DFT results

crystal	method	remark	ΔE(O*) [eV]
−1%-strained Pt/Rh(111) surface at 10000 Pa and 150 °C	PBE	counted from water less hydrogen	1.98